Simulation summary

formula & symmetry & system & method & result \\
\hline
CaAl2C2 & P-3m1 & - & r2SCAN+rVV10 & magnetic moment 0.0 μB per atom \\
thortveitite (Sc2Si2O7) & C2/m & (110) surface, slab: large & the study of adsorption in HSE06 (starting from r2SCAN's structures) & adsorption energy of OH by HSE06 2.08 eV \\